We ran r²SCAN+rVV10 on As4HfLa4O4Ru2Zr (I-42m, no. 121) (remark: doubtful: it includes the strain energy of another functional's geometry) and found that its excess enthalpy over a mechanical mixture of P-4m2 La2ZrRuAs2O2 and P-4m2 La2HfRuAs2O2 is -0.127 meV atom⁻¹.